optB88-vdW//rev-vdW-DF2 gives the elementary step cyclo[C(CH3)(SiI3)CHCHCHCH]* → cyclo[C(CH3)(SiI2)CHCHCHCH]* + I* on Si-terminated HfSi (210), axes b < c < a (remark: the same calculation in rev-vdW-DF2 missed its lab check; an adsorbate has partly split; the barrier may be too low, as DFT didn't follow the whole path; it probably has a faster way to split; the top lies below the separated reactants or products) an intrinsic activation energy of the surface step, from the adsorbed reactant of -0.02 eV. HSE06 ΔSCF on r²SCAN geometries gives the Ti–Mg complex (Ti_Hf–Mg_Hf) in ordered Hf0.5Zr0.5O2 [Pc, No. 7] (polar orthorhombic phase, Hf and Zr in alternate (001) planes, charge 0, atom: Mg with 7 O at 2.00 to 2.56 Å, part of the defect) (remark: such values missed their lab check, which had only other elements; the frozen core may make Mg's shifts 10 to 20% too large) a Mg 2p binding energy minus that of magnesium substituting for hafnium in charge state -2 of 0.30 eV. ωB97M-V/C-PCM//B3LYP-D4 predicts that the aqueous cleavage of the Si-C bond of Si(OH)-CH2 at a corner of the cage Si4(CH2)6, whose other corners bear H (a cluster model of SiC) by acid hydrolysis with H3O⁺ (with 3 extra water molecules treated explicitly, 1 mol L⁻¹ etchant, via a dissociative pathway) (remark: this method missed its lab check; probably too high, as the hydronium must stay beside the bond) has a Gibbs free energy of association of the separated reactants into the reactant complex at 25 °C of 30.4 kJ mol⁻¹, a Gibbs energy of the first transition state relative to the separated reactants (Si-C breaks and 3 H transfers, 25 °C) of 156.2 kJ/mol, a ΔG(separated reactants → intermediate) for bond cleavage without replacement at 25 °C of 64.9 kJ mol⁻¹ and a G(product complex) − G(separated reactants) at 25 °C of -37.4 kJ mol⁻¹. transition-state theory on rev-vdW-DF2//r²SCAN+rVV10 gives the etch step CF4(g) → CF3 (on 1 C) + F (on 1 C) (CF4 breaking its C-F bond) on bare diamond(100), with symmetric dimers (2×1) (1.01 nm² cell) (remark: not checked against measurements; its electronic state is in doubt; r2SCAN+rVV10's magnetism here may be an artefact) a log base 10 of the number of barrier crossings per second per open site from the gas at 25 °C and 1 Torr of -26.6, a log base 10 of the number of barrier crossings per second per open site from the gas at 250 °C and 1 Torr of -13.7, a log base 10 of the number of barrier crossings per second per open site from the gas at 600 °C and 1 Torr of -6.6, a log10(k/s⁻¹) for barrier crossing from the adsorbed state at 25 °C of -18.7 and a log10(k/s⁻¹) for barrier crossing from the adsorbed state at 250 °C of -5.1. HSE06 on r²SCAN geometries gives an O atom (neighbours Zn at 1.92 Å (which has 4 O), In at 2.16 Å (5 O), Zn at 2.29 Å (5 O), In at 2.30 Å (6 O); 3.09 Å from the defect) at an O vacancy holding one H (charge +1; as H on metal; the missing O was bonded to 1 In, 1 Ga and 2 Zn; nearest metals Ga at 1.8 Å, Zn at 2.2 Å, In at 2.5 Å, Zn at 2.9 Å and Ga at 3.2 Å) in amorphous phase of In-Ga-Zn-O with 1:1:2 cation stoichiometry (remark: such values missed their lab check; a learned potential made the glass) a ¹⁷O quadrupolar coupling constant C_Q of -2.47 MHz and an asymmetry parameter of the nuclear quadrupole interaction of 0.69. DFT-r2SCAN predicts that an O atom (bonded to 3 Ga; 3.00 Å from the defect) at interstitial H (charge +1; as a hydroxyl; nearest metals Ga at 2.4 Å, Ga at 2.4 Å, Ga at 2.8 Å, Ga at 3.0 Å and Ga at 3.3 Å) in glassy Ga2O3 (remark: not checked against measurements; a learned potential made the glass; without the cell's charged background, about 0.2 eV higher per unit of positive charge; with the core hole its sign may differ) has an O 1s binding energy shift in the initial-state approximation, relative to the O mean in the pristine film of 1.07 eV and an O 1s binding energy shift in the initial-state approximation, relative to the same atom without the defect of 0.61 eV. PBE0-D3(BJ)//ωB97X-D3(BJ) predicts that the gas-phase hydride-for-chloride exchange Cp2MoH2 + SiCl4 → Cp2MoHCl + SiHCl3 (remark: not checked against measurements) has an enthalpy of reaction at 298 K of 27.2 kJ mol⁻¹. ωB97M-V/SMD//B3LYP-D4 gives acid attack by aqueous H3O⁺ on the silicon nitride model cluster SiF3-N(SiH3)2 with hydrolysis of its Si–N bond (6 additional explicit H₂O, etchant at 1 mol L⁻¹, associative reaction path) (remark: this method missed its lab check; probably too high, as the hydronium must stay beside the bond; ωB97M-V's Si-N barriers are far below those from measured etch rates) a ΔG‡(25 °C, largest rise from reactants or any earlier minimum) of 37.9 kJ mol⁻¹, a lg(k/s⁻¹) per bond from Eyring theory at 25 °C and c(etchant) = 1 mol/L of 6.1 and a per-bond log_10(k_TST/L mol⁻¹ s⁻¹) at 25 °C in the dilute limit of 6.1.